First-principles data

Sc₅Si₂Sb (Fmmm), neutral Sc vacancy (V(Sc)) (4-fold site), simulation box of 32 atoms
functional: r2SCAN+SOC
DOS near E_F (about ±0.4 eV): 1.008 states/eV per atom

TaMoSe₄ (Pm), two-dimensional (2D) nanosheet, layer count 3
functional: optB86b-vdW
calculated VBM–CBM gap: 0.0 eV

Ba₂GaBi₅ (I4mm), neutral Ba vacancy (V(Ba)), vs. pure elements, 32 atoms/cell
functional: r2SCAN
remark: doubtful: it includes the strain energy of another functional's geometry
E_form: 2.5 eV

BaHfAs₂(112̄0) (R3̄m), 4.0 Å slab
functional: HISS+SOC
calculated direct gap E_g,dir: 1.873 eV

K₄AgCl₅(100) (I4), 9.5 Å slab
functional: r2SCAN+D4
ionization energy: 5.4 eV

CaPdAuAg (I4̄m2), substitutional Cu impurity at the Au site (Cu(Au)), on 1 of 8 sublattice sites
functional: r2SCAN
DOS near E_F (about ±0.4 eV): 0.270 states/eV per atom

PtSiS(100) (Pca2₁), 5.8 Å slab
functional: r2SCAN
remark: doubtful
calculated VBM–CBM gap: 1.7 eV

Nb₅Cu₄Si₄ (I4/m), substitutional Ge impurity at the Si site (Ge(Si)), on 1 of 12 sublattice sites
functional: HSE06
DOS near E_F (about ±0.4 eV): 0.249 states/eV per atom

Sc3GeN (P4/mbm), (100) surface, 9.1 Å film
functional: HSE06
remark: doubtful: it includes the strain energy of another functional's geometry
surface formation energy: 1.4 J/m²

Ti₆NiAl₂ (P6̄2m), neutral Ti vacancy (V(Ti)) (14-fold site), vs. pure elements, 27 atoms/cell
functional: r2SCAN+rVV10
remark: doubtful: it includes the strain energy of another functional's geometry
E_form: 3.1 eV

TiAl3-type Pd3In (I4/mmm), Sn substituting for Pd (site 2 of 2), 1 in 24
functional: HSE06
remark: doubtful: it includes the strain energy of another functional's geometry
ΔE_sub: 0.1 eV

WPd₁₂Sn₃ (P4/mmm), substitutional Pt impurity at the Pd site (Pt(Pd)) (site 3 of 5), with 4.17% platinum
functional: PBEsol
DOS near E_F (about ±0.4 eV): 0.500 states/eV per atom

Sr₄Cu₃Ga (Pmm2), neutral Sr vacancy (V(Sr)) (next to 7 Cu and 6 Sr), simulation box of 32 atoms
functional: r2SCAN+SOC
DOS near E_F (about ±0.4 eV): 0.634 states/eV per atom

Pb8Se3Te2S3 (P2/m)
functional: PET-MAD-S 1.6 (machine-learned potential)
highest Γ-point phonon frequency of the simulation cell: 182.2 cm-1

CaIrPtSi2 (Cmme), Ru substituting for Ir, 1 in 6
functional: r2SCAN
DOS near E_F (about ±0.4 eV): 0.360 states/eV per atom

BaCdO₂(001) (Pnma), 17.9 Å slab
functional: PBEsol
ionization energy: 5.4 eV